DFT results

Crystal; Symmetry; System; Functional; Remark; Result
parallel-stacked bilayer MoS2 at the midpoint of the sliding path from AbA BcB to AbA CaC; -; biaxial strain of +2%, stacking sequence read from the bottom up, capital letters denote anions; DFT-LDA; not checked against measurements; "energy difference ΔE with respect to the AbA BcB stacking order 21.31 meV per unit cell; van der Waals gap (distance between facing atomic planes) 3.002 Å"
trisilylamine adsorbed on bare monoclinic ZrO2(-111); -; molecular adsorption, coverage 0.75 nm⁻²; r2SCAN+rVV10; at best metastable, as a reacted form is lower in r2SCAN+rVV10; "shortest interfacial N-Zr bond, adsorbate N to substrate Zr 2.37 Å; shortest interfacial H-Zr bond, adsorbate H to substrate Zr 2.16 Å; shortest interfacial Si-O bond, adsorbate Si to substrate O 1.72 Å; largest change in Si–N bond distance upon adsorption 0.200 Å; largest change in Si–H bond distance upon adsorption 0.097 Å"
gas-phase dissociative ionization e⁻ + GaCl(OiPr) → Ga(OiPr) + Cl⁺ + 2 e⁻; -; -; B2GP-PLYP-D3(BJ)//ωB97X-D3(BJ); not checked against measurements; thermochemical onset at 0 K 15.02 eV
molybdenum at the Σ3 (111)[1-10] symmetric tilt grain boundary in fcc copper; -; solute coverage of one atom per 0.66 nm²; DFT (PBEsol); only its sign in r2SCAN was checked against measurements; free-surface minus interface segregation energy per solute atom (Rice-Wang, negative = embrittling), with the most stable site on either fracture surface 0.03 eV
bcc W(110) / 4 atomic planes of Mo2N (fcc metal with ordered N in half of its octahedral holes)(001) / bcc W(110) junction; -; layers named in order from the bottom, domain matching 8:3:8 in surface cells, strain within 2.7%, close-packed rows offset in azimuth by 8° then 8° relative to the preceding layer; r2SCAN + Landauer transport; "this method missed its lab check on sharp joins of pure metals; an idealized interface; a layer is distorted or partly rebuilt"; "specific resistance 2.59 fΩ m²; average reflection probability R 68.3 %; Landauer conductance per unit area 0.2635 ×10¹⁵ S/m²"
AlN(0001) with three NH2 and one NH3 per four outermost Al atoms, one on each; -; "surface N atom (bonded to 3 H; 2.8 Å above the adsorbate-free surface's top heavy atom) beside reacted HF (split into F (on Al) and H (on N)), 1.00 nm⁻² coverage"; r2SCAN on r2SCAN+rVV10 geometries; "the slab has an unscreened polarization field; other products may be lower"; "ground-state q_Bader(N) -1.23 e; QTAIM charge of N in the presence of the core hole, including the hole's charge -1.23 e"
fluorine incorporated in place of oxygen in an amorphous oxide of In, Ga and Zn in the atomic ratio 1:3:2; -; O site with d(O–Ga) = 1.82 Å and d(O–Zn) = 1.99, 2.00, 2.02 Å in the defect-free cell; HSE06 hybrid DFT; "a learned potential made the glass; not checked against measurements; one site in one model"; "incorporation energy of ½F2 into the O vacancy (initial charge 0, final charge +1, Fermi energy at the CBM, negative if exothermic) -4.23 eV; incorporation energy of ½F2 into the O vacancy (initial charge +2, final charge +1, Fermi energy at the CBM, negative if exothermic) -4.62 eV"
B2 RhTi; -; -; TASK; "not checked against measurements; the lattice has imaginary phonons at 295 K in one or more functionals"; "Fermi surface area (both spin channels included) 57.0 Å⁻²; average Fermi velocity 4.51 ×10⁵ m/s; density of states at the Fermi level 1.26 states/(eV atom)"
otherwise H-saturated Si(001)(2×1) containing SB steps without rebonding; -; reaction GeH4(g) → GeH3* + H* (dissociative adsorption) at two neighbouring atoms of a step's edge (bare Si and bare Si), 4.73 nm² slab cell; r2SCAN+rVV10; -; "bond distance of the new Ge-Si bond in the product state 2.39 Å; bond distance of the new H-Si bond in the product state 1.50 Å"
polar orthorhombic (Pca21) Hf0.5Zr0.5O2; -; (111) film at 0% biaxial strain, one quasi-random Hf16Zr16O64 cell, uniform polarization reversal through the tetragonal structure; r2SCAN+rVV10; "this method missed its lab check; real films switch at far lower fields"; "intrinsic coercive field from the maximum slope of the switching path, forward 15.0 MV/cm; Ec (intrinsic, max. path slope, backward) 15.2 MV/cm"
electron-attachment-induced fragmentation of vapor-phase SbHBr2 into SbHBr⁻ and neutral Br; -; -; r2SCAN-D4//ωB97X-D3(BJ); not checked against measurements; thermochemical onset at 0 K 1.16 eV
CH3* + SiBr* formation from SiBrCH3* on the (210) plane of TiSi with a terminating Si layer (unit cell edges b < c < a); -; -; optB88-vdW//rev-vdW-DF2; the same calculation in rev-vdW-DF2 missed its lab check; activation energy from the adsorbed reactant 1.20 eV
CF3CH2OH adsorbed on hydroxylated α-cristobalite SiO2(101) with 4.9 single Si–OH groups per nm²; -; molecular adsorption, coverage 0.61 nm⁻²; HSE06-D3//r2SCAN+rVV10; the same calculation in r2SCAN+rVV10 missed its lab check; adsorption energy, defined as E(adsorbate/surface) − E(surface) − E(free adsorbate) -0.71 eV
the gas-phase dissociative ionization e⁻ + Nb(NtBu)Br2 → Nb(NtBu)Br + Br⁺ + 2 e⁻; -; -; r2SCAN-D4//ωB97X-D3(BJ); not checked against measurements; thermochemical onset at 0 K 16.18 eV
N(CH3)3/Mo(110); -; simulation cell of 1.12 nm² in the surface plane; optB88-vdW//rev-vdW-DF2; -; "average chemisorption or physisorption energy per adsorbate at 0.9 per nm², negative if bound -1.24 eV; average chemisorption or physisorption energy per adsorbate at 1.8 per nm², negative if bound -1.17 eV; average chemisorption or physisorption energy per adsorbate at 2.7 per nm², negative if bound -1.03 eV; average chemisorption or physisorption energy per adsorbate at 3.6 per nm², negative if bound -0.87 eV"
Al3Ti; I4/mmm; cleavage on the (110) plane, D022 structure, cut between atomic planes 1.35 Å apart, with Al outermost on one side and Ti and Al on the other; r2SCAN meta-GGA; r2SCAN probably overstates the clean faces' magnetism; "normal traction Tn at rigid opening δ = 1.4 Å 16.3 GPa; normal traction Tn at rigid opening δ = 1.9 Å 7.93 GPa; normal traction Tn at rigid opening δ = 2.6 Å 2.62 GPa; normal traction Tn at rigid opening δ = 3.6 Å 0.76 GPa"
NiAl(110) with 4.3 Cl per nm² on its terrace; -; etch step *AlCl + *Cl → AlCl2(g) (the Al is an adatom, and takes Cl from the terrace), lateral cell area of 0.92 nm²; RPBE//r2SCAN+rVV10; "not checked against measurements; a higher saddle may lie on the way"; "activation barrier 0.04 eV; ETS − E_products(ads) 0.56 eV"
hydrogen transfer from adsorbed CHNH to the Si-terminated (10-11) surface of hexagonal MoSi2 to form adsorbed HCN; -; -; rev-vdW-DF2; -; "dTS(N-H), breaking bond 1.49 Å; magnitude of the TS imaginary frequency with the slab atoms held fixed 1130 cm-1; Bader charge on the adsorbate in the transition state (net) -1.75 e; zero-point energy correction to the forward activation energy -0.18 eV"
β-Si3N4; -; phosphorus at the silicon position complexed with phosphorus at the silicon position, charge +1, spin 1/2, about C1 symmetry, nucleus: Si with 4 N at 1.72 to 1.73 Å, 2.89 Å from the atom with the most spin; r2SCAN on HSE06 geometries; "this charge is never the stable one; the isotropic part lacks core polarization"; "Si-29 contact hyperfine constant -78.4 MHz; anisotropic part b of the silicon-29 hyperfine interaction (where A∥ = a + 2b) -5.16 MHz"
Pt(cyclo[CH2CH2CHCHCH2CHCHCH]) adsorbed on Si-terminated PtSi(011) (axes b < a < c); -; -; RPBE//rev-vdW-DF2; the same calculation in rev-vdW-DF2 missed its lab check; formation energy referenced to solid Pt and gas-phase CH4 and H2 8.75 eV
In2NiY; Cmcm; at the r2SCAN equilibrium geometry, lattice constants ordered a < c < b; r2SCAN with spin–orbit coupling; -; "ρλ along the a axis at constant λ 14.3 ×10⁻¹⁶ Ω m²; ρ₀λ product along b (constant mean free path approximation) 22.3 ×10⁻¹⁶ Ω m²; (ρ₀λ)_c, constant mean free path 25.3 ×10⁻¹⁶ Ω m²; resistivity times electron mean free path (same λ for all states, from the directional mean of the conductivity) 19.4 ×10⁻¹⁶ Ω m²"
zinc-blende AlP; F-43m; interstitial H; HSE06 hybrid DFT; -; "shortest H–P separation, defect charge +1 1.43 Å; shortest H–Al separation, defect charge -1 1.90 Å"
sinoite (Si2N2O); -; nitrogen-site vacancy complexed with hydrogen in an interstitial position, charge -1, spin 1/2, about C1 symmetry, nucleus: Si with 1 H at 1.54 Å, 1 O at 1.66 Å and 2 N at 1.78 to 1.81 Å, with the most spin; PBEsol on HSE06 geometries; this charge is never the stable one; ∫(ρ↑ − ρ↓) dV over the atom's Voronoi cell 0.233 electrons
the aqueous cleavage of the Si-O bond of Si(OH)2(O⁻)-OSiH3 (a cluster model of SiO2 in an alkali) by H3PO4; -; 3 further explicit waters, etchant at 1 mol/L, associative path; ωB97M-V/SMD//B3LYP-D4; this method missed its lab check; "ΔG‡(25 °C, largest rise from reactants or any earlier minimum) 64.1 kJ mol⁻¹; per-bond log10 TST rate (rate in s⁻¹) for 1 M etchant at T = 25 °C 1.6"
amorphous HfO2 with 6.7 OH/nm²; -; reaction WCl5 → WCl4* + Cl*, 1.19 nm² periodic slab, gas held at 10 Pa; transition-state theory on optB88-vdW//r2SCAN+rVV10; "r2SCAN+rVV10 missed its lab check on sticking probabilities; a higher saddle may lie on the way; one patch of a glass that a learned potential made; other bonds change too"; lg(k_rev/s⁻¹), T = 250 °C 3.9
Ge substituting for Te in free-standing monolayer 2H-MoTe2; -; -; r2SCAN+rVV10; "a lower bound, as the guest's own compounds aren't counted; not checked against measurements"; "formation energy at q = 0 under molybdenum-rich conditions with diamond-cubic germanium as the Ge source 1.30 eV; formation energy at q = 0 under tellurium-rich conditions with diamond-cubic germanium as the Ge source 1.64 eV"
gas-phase reaction Ta(OMe)5 + HF → TaF(OMe)4 + MeOH; -; -; PBE0-D3(BJ); "not checked against measurements; the reactants first form a complex; a lower saddle may have been missed; the barrier from the reactants' complex may be much higher"; "one-step activation enthalpy at 298 K relative to the separated reactants -35.0 kJ mol⁻¹; ΔS‡ (298 K, 1 bar), one step, relative to separated reactants -149 J/(mol K)"
aqueous cleavage of the Si-H bond of Si(OSiH3)(SiH3)(OH)-H (a cluster model of silicon with oxygen) by OH⁻; -; 1 M etchant, 3 more waters treated explicitly, associative channel; PBE0-D3(BJ)/SMD//B3LYP-D4; this method missed its lab check; "Gibbs free energy of association of the separated reactants into the reactant complex at 25 °C -16.0 kJ mol⁻¹; free energy of TS1 with respect to the isolated reactants at 25 °C (Si–O formation with 2 H transfers) 28.9 kJ mol⁻¹; free energy of intermediate 1 (adduct) at 25 °C with respect to the separated reactants 4.3 kJ mol⁻¹; ΔG‡(TS2) with respect to the separated reactants for Si–H bond scission at 25 °C 25.0 kJ mol⁻¹; G(INT2) − G(separated reactants) at 25 °C (bond broken, new group on the center) 6.3 kJ mol⁻¹; product-complex free energy at 25 °C, referenced to the free reactants -95.8 kJ mol⁻¹"
In-Ga-Zn oxide (amorphous, 1:2:1 metal atomic ratio); -; "O atom (neighbours Ga at 1.88 Å (which has 4 O), Ga at 1.92 Å (5 O), Ga at 1.93 Å (4 O), Zn at 2.30 Å (5 O); 2.41 Å from the defect) at interstitial H (charge -1; as H on metal; nearest metals Ga at 1.7 Å, Zn at 1.7 Å, Ga at 2.5 Å, Zn at 2.7 Å and Ga at 3.0 Å)"; r2SCAN meta-GGA; "not checked against measurements; a learned potential made the glass; usually not the lowest form at this charge; includes a lasting rearrangement of the glass; without the cell's charged background, about 0.2 eV higher per unit of positive charge; with the core hole its sign may differ"; "O 1s BE shift (initial state only) vs. mean O BE of the defect-free film 0.24 eV; O 1s binding energy shift without final-state effects, relative to the same atom in the absence of the defect 0.54 eV"
gaseous GeMe2(NH2); -; name: amidodimethylgermanium; B2GP-PLYP-D3(BJ)//ωB97X-D3(BJ); not checked against measurements; "vertical IP 6.96 eV; adiabatic ionization potential 5.91 eV; vertical EA 0.47 eV; adiabatic electron affinity (EA_a) 1.17 eV; VDE (anion) 1.92 eV"
reaction HfCl2Br(g) + e⁻ → HfClBr⁺(g) + Cl⁻(g) + e⁻; -; -; B2GP-PLYP-D3(BJ)//ωB97X-D3(BJ); not checked against measurements; thermochemical onset at 0 K 9.09 eV
ferroelectric Pca2_1 Hf0.5Zr0.5O2(001) film sandwiched between V-terminated VN(111) electrodes under short-circuit conditions; -; tFE = 8 cation layers, ordered cations, B1-VN strained to the FE lattice, abrupt monodomain model, P vs. cubic fluorite; HSE06 band edges on the r2SCAN+rVV10 line-up; this method missed its lab check; "EC − EF at the interface that the polarisation points away from 1.68 eV; electron Schottky barrier height with polarization pointing toward the interface 2.00 eV; EF − EV at the interface that the polarisation points away from 4.09 eV; φBp at the interface where P points from the film into the electrode 3.78 eV"